formula & case & theory & remark & (0/-2) charge transition level above the VBM of 4H-SiC [eV] \\
\hline
O interstitial near the SiO2/4H-SiC(11-20) interface & site in a-SiO2 at 1.0 Å from interface no. 2, coordinated by 2 Si in the +2 state and by 2 Si in the -2 state & TASK & one site in one model; its rebonding leaves an atom further out short of a bond; the same calculation in HSE06 missed its lab check & 2.04 \\